DFT results

r2SCAN+rVV10 gives the band of the O-H stretch of hydrogen-bonded OH bonded to Si (the higher in wavenumber of 2 such; one mode per cell) at the reacting site before the step Ge-O-H* + HfCl4 → Ge-O-HfCl3* + HCl (earlier: GeCl4 binds at O-H and loses Cl as HCl, then H2O replaces the grafted group's Cl with OH, releasing HCl (three times)) on low-cristobalite SiO2(101) (single-silanol coverage: 4.9 nm⁻²) (1.6 nm² per periodic cell) (remark: not checked against measurements) an out-of-plane IR intensity per cell of 160 km/mol.
GGA-PBEsol gives the band of the Ga-O stretch of O bonded to Ga, Hf, In and Zn (mixed with the Zn-O stretch of O bonded to Ga, Hf, In and Zn; one mode per cell) at the reacting site after the step O-HfCl3* + H2O → O-HfCl2(OH)* + HCl (earlier: HfCl4 binds at O-H and loses Cl as HCl) on a-InGaZnO4 with 6.9 surface OH sites per nm² (1.2 nm² per periodic cell) (remark: not checked against measurements; one small patch, and a learned potential made the glass; other bonds also changed, which the equation doesn't show; the product may have lower forms; rough, from few k-points) an absolute IR intensity A per cell (E ∥ surface, both directions summed) of 280 km/mol.
rev-vdW-DF2 predicts that the band of the Al-O stretch of OH bonded to two Al (mixed with the bend of OH bonded to two Al; 3 modes per cell) at the reacting site after the step O-H* + MoCl5 → O-MoCl4* + HCl on OH-terminated α-Al2O3(0001) with 15.3 bridging OH nm⁻² (1.4 nm² per periodic cell) (remark: not checked against measurements; the product may have lower forms; less sure, as it couples to atoms that were held) has an out-of-plane IR intensity per cell of 23 km/mol.
GGA-PBEsol gives the band of the Si-N stretch of NH2 bonded to Si (2 modes per cell) at the reacting site after the step N-H* + HfCl4 → N-HfCl3* + HCl on fully passivated Si(100)-2×1 with one NH2 on each dimer atom along one side of the row and one H on each along the other (1.2 nm² per periodic cell) (remark: not checked against measurements; the product may have lower forms) an out-of-plane IR intensity per cell of 4.8 km/mol.
rev-vdW-DF2 gives the band of the bend of OH bonded to two Hf (the lower in wavenumber of 2 such; one mode per cell) at the reacting site before the step O-H* + Ru(EtCp)(dmpd) → O-Ru(EtCp)* + Hdmpd (dmpd = 2,4-dimethylpentadienyl) on hydroxylated m-HfO2(-111) with 2.3 terminal and 2.3 bridging OH groups per nm² (1.3 nm² per periodic cell) (remark: not checked against measurements) an out-of-plane IR intensity per cell of 29 km/mol.
rev-vdW-DF2 gives the band of the antisymmetric Al-N stretch of N bonded to two Al and two C (mixed with the skeletal bend at N bonded to two Al and two C; one mode per cell) at the reacting site after the step SiMe3* → SiMe2* + Me* (earlier: SiMe3(NMe2) dissociates at its bond to NMe2) on bare aluminum (111) substrate (1.1 nm² per periodic cell) (remark: not checked against measurements; the product may have lower forms) an out-of-plane IR intensity per cell of 0.6 km/mol.
rev-vdW-DF2 predicts that the band of the rock of CH3 bonded to Si (mixed with the rock of CH3 bonded to Mo and Si; the lower in wavenumber of 2 such; one mode per cell) at the reacting site after the step SiMe3(NMe2) → SiMe3* + NMe2* on bare molybdenum (110) substrate (1.1 nm² per periodic cell) (remark: not checked against measurements; the product may have lower forms) has an out-of-plane IR intensity per cell of 0.5 km/mol.
GGA-PBEsol predicts that the band of the antisymmetric deformation of CH3 bonded to C (mixed with the scissor of CH2 bonded to C and N; 2 modes per cell) at the reacting site after the step N-Hf(NH2)(NEtMe)2* + NH3 → N-Hf(NH2)2(NEtMe)* + HNEtMe (earlier: Hf(NEtMe)4 binds at N-H and loses NEtMe as HNEtMe, then NH3 replaces the grafted group's NEtMe with NH2, releasing HNEtMe) on β-Si3N4(0001) with 6.0 NH2 and 6.0 NH per nm² (1.5 nm² cell) (remark: not checked against measurements; the product may have lower forms; rough, from few k-points) has an absolute IR intensity A per cell (E ∥ surface, both directions summed) of 4.6 km/mol.
r2SCAN+rVV10 gives the band of the torsion of CH3 bonded to N (mixed with the skeletal bend at Hf bonded to three N and S; 2 modes per cell) at the reacting site after the step S-H* + Hf(NMe2)4 → S-Hf(NMe2)3* + HNMe2 on fully passivated Ge(100)-2×1 with one SH on each dimer atom along one side of the row and one H on each along the other (1.3 nm² per periodic cell) (remark: not checked against measurements; the product may have lower forms) an out-of-plane IR intensity per cell of 0.8 km/mol.
GGA-PBEsol predicts that the band of the Ru-C stretch of CH bonded to two C and Ru (mixed with the skeletal bend at CH bonded to two C and Ru; the lower in wavenumber of 2 such; 2 modes per cell) at the reacting site after the step RuCp2 → Ru(C5H5)* + C5H5* on bare ruthenium (0001) substrate (1.0 nm² per periodic cell) (remark: not checked against measurements; the product may have lower forms) has an out-of-plane IR intensity per cell of 0.1 km/mol.
r2SCAN+rVV10 predicts that the band of the C-C stretch of CH bonded to two C and Ru (mixed with the bend of CH bonded to two C and Ru; the higher in wavenumber of 2 such; 2 modes per cell) at the reacting site after the step RuCp2 → Ru(C5H5)* + C5H5* on bare W(110) (1.1 nm² cell) (remark: not checked against measurements; the product may have lower forms) has an out-of-plane IR intensity per cell of 0.3 km/mol.
r2SCAN+rVV10 gives the band of the skeletal bend at C bonded to three C and Pt (mixed with the skeletal bend at Ir bonded to C and 9 Ir; skeletal bend at CH bonded to two C, Ir and Pt; the highest in wavenumber of 3 such; one mode per cell) at the reacting site after the step Pt(MeCp)Me3 → C9H15Pt* + H* (Pt(MeCp)Me3 dissociates at a C-H bond of the ring's methyl) on bare iridium (111) substrate (1.0 nm² per periodic cell) (remark: not checked against measurements; the product may have lower forms) an out-of-plane IR intensity per cell of 0.2 km/mol.
rev-vdW-DF2 predicts that the band of the rock of CH3 bonded to N (mixed with the antisymmetric N-C stretch of CH3 bonded to N; the 3rd highest in wavenumber of 3 such; 6 modes per cell) at the reacting site after the step O-H* + Hf(NMe2)4 → O-Hf(NMe2)3* + HNMe2 on MgO(111) covered with bridging OH at 13.1 per square nanometre (0.9 nm² per periodic cell) (remark: not checked against measurements; the product may have lower forms) has an out-of-plane IR intensity per cell of 0.3 km/mol.